Simulation summary

Formula & Case & Functional & (Z*$_{11}$ + Z*$_{22}$)/2 of N, mean, with axis 3 along c [e] & Average Born effective charge of N along the c axis [e] \\
\hline
Ca/Zr co-substituted wurtzite GaN with cation-site fractions of 8.33% Ca and 8.33% Zr & (0001) film, +2% epitaxial strain, one Ga$_{40}$Ca$_{4}$Zr$_{4}$N$_{48}$ SQS supercell & r2SCAN+rVV10 & -2.75 & -2.91 \\
Mg/Zr co-substituted wurtzite AlN with cation-site fractions of 12.5% Mg and 12.5% Zr & stress-free, Al$_{36}$Mg$_{6}$Zr$_{6}$N$_{48}$ SQS supercell, one configuration & r2SCAN+rVV10 & -2.65 & -2.84 \\
wurtzite Al$_{0.75}$Sc$_{0.25}$N with 2.08% Gd on the cation sublattice & stress-free, Al$_{35}$Sc$_{12}$GdN$_{48}$ SQS supercell, one configuration & r2SCAN+rVV10 & -2.72 & -2.88 \\
wurtzite Al0.75Sc0.25N with Gd on 8.33% of the cation sites & stress-free, one quasi-random Al32Sc12Gd4N48 cell & r2SCAN+rVV10 & -2.78 & -2.93 \\
Mg/Ti co-substituted wurtzite AlN with cation-site fractions of 8.33% Mg and 8.33% Ti & (0001) film, -2% epitaxial strain, one Al$_{40}$Mg$_{4}$Ti$_{4}$N$_{48}$ SQS supercell & r2SCAN+rVV10 & -2.58 & -2.75 \\
Ca/Hf co-substituted wurtzite GaN with cation-site fractions of 12.5% Ca and 12.5% Hf & stress-free, Ga$_{36}$Ca$_{6}$Hf$_{6}$N$_{48}$ SQS supercell, one configuration & r2SCAN+rVV10 & -2.73 & -2.87 \\
Zn/Si co-substituted wurtzite AlN with cation-site fractions of 16.7% Zn and 16.7% Si & (0001) film, -3% epitaxial strain, one Al$_{32}$Zn$_{8}$Si$_{8}$N$_{48}$ SQS supercell & r2SCAN+rVV10 & -2.52 & -2.66 \\
wurtzite Al$_{0.67}$Sc$_{0.33}$N with 4.17% Y on the cation sublattice & stress-free, Al$_{30}$Sc$_{16}$Y$_{2}$N$_{48}$ SQS supercell, one configuration & r2SCAN+rVV10 & -2.79 & -2.95 \\
Li/Ta co-substituted wurtzite AlN with cation-site fractions of 4.17% Li and 4.17% Ta & stress-free, Al$_{44}$Li$_{2}$Ta$_{2}$N$_{48}$ SQS supercell, one configuration & r2SCAN+rVV10 & -2.54 & -2.73 \\
Mg/Hf co-substituted wurtzite AlN with cation-site fractions of 25% Mg and 25% Hf & stress-free, Al$_{24}$Mg$_{12}$Hf$_{12}$N$_{48}$ SQS supercell, one configuration & r2SCAN+rVV10 & -2.68 & -2.93 \\
wurtzite Al$_{0.75}$Sc$_{0.25}$N with 8.33% Ga on the cation sublattice & (0001) film, +1% epitaxial strain, one Al$_{32}$Sc$_{12}$Ga$_{4}$N$_{48}$ SQS supercell & r2SCAN+rVV10 & -2.71 & -2.89 \\
silicon-doped wurtzite Al$_{0.75}$Sc$_{0.25}$N (6.25% of the cation sites) with 2.08% compensating cation vacancies & (0001) film, -1% epitaxial strain, one Al$_{32}$Sc$_{12}$Si$_{3}$N$_{48}$ SQS supercell & r2SCAN+rVV10 & -2.70 & -2.84 \\
Sr/Ti co-substituted wurtzite AlN with cation-site fractions of 4.17% Sr and 4.17% Ti & stress-free, Al$_{44}$Sr$_{2}$Ti$_{2}$N$_{48}$ SQS supercell, one configuration & r2SCAN+rVV10 & -2.59 & -2.75 \\
wurtzite GaN with Mg on 4.17% of the cation sites and Ge on 4.17% of the cation sites & stress-free, one quasi-random Ga44Mg2Ge2N48 cell & r2SCAN+rVV10 & -2.62 & -2.75 \\
wurtzite-type Al$_{0.67}$Sc$_{0.33}$N substituted with beryllium on 18.8% of the cation sites and compensating nitrogen vacancies on 6.25% of the nitrogen sites & stress-free, Al$_{23}$Sc$_{16}$Be$_{9}$N$_{45}$ SQS supercell, one configuration & r2SCAN+rVV10 & -2.73 & -2.92 \\
wurtzite AlN with Zn on 16.7% of the cation sites and Zr on 16.7% of the cation sites & (0001) film at +2% biaxial strain, one quasi-random Al32Zn8Zr8N48 cell & r2SCAN+rVV10 & -2.73 & -2.94 \\
Mg/Hf co-substituted wurtzite GaN with cation-site fractions of 8.33% Mg and 8.33% Hf & (0001) film, -2% epitaxial strain, one Ga$_{40}$Mg$_{4}$Hf$_{4}$N$_{48}$ SQS supercell & r2SCAN+rVV10 & -2.64 & -2.81 \\
wurtzite-type Al$_{0.75}$Sc$_{0.25}$N substituted with magnesium on 18.8% of the cation sites and compensating nitrogen vacancies on 6.25% of the nitrogen sites & stress-free, Al$_{27}$Sc$_{12}$Mg$_{9}$N$_{45}$ SQS supercell, one configuration & r2SCAN+rVV10 & -2.68 & -2.94 \\
Li/Hf co-substituted wurtzite GaN with cation-site fractions of 8.33% Li and 16.7% Hf & stress-free, Ga$_{36}$Hf$_{8}$Li$_{4}$N$_{48}$ SQS supercell, one configuration & r2SCAN+rVV10 & -2.69 & -2.87 \\
wurtzite GaN with Mg on 8.33% of the cation sites and Sn on 8.33% of the cation sites & stress-free, one quasi-random Ga40Mg4Sn4N48 cell & r2SCAN+rVV10 & -2.63 & -2.77 \\
Ca/Ti co-substituted wurtzite AlN with cation-site fractions of 25% Ca and 25% Ti & stress-free, Al$_{24}$Ca$_{12}$Ti$_{12}$N$_{48}$ SQS supercell, one configuration & r2SCAN+rVV10 & -2.79 & -2.86 \\
Li/Ti co-substituted wurtzite AlN with cation-site fractions of 4.17% Li and 8.33% Ti & stress-free, Al$_{42}$Ti$_{4}$Li$_{2}$N$_{48}$ SQS supercell, one configuration & r2SCAN+rVV10 & -2.58 & -2.75 \\
wurtzite Al0.67Sc0.33N with La on 8.33% of the cation sites & (0001) film at -1% biaxial strain, one quasi-random Al28Sc16La4N48 cell & r2SCAN+rVV10 & -2.90 & -3.01 \\
wurtzite AlN with Mg on 8.33% of the cation sites and Zr on 8.33% of the cation sites & (0001) film at -2% biaxial strain, one quasi-random Al40Mg4Zr4N48 cell & r2SCAN+rVV10 & -2.61 & -2.77 \\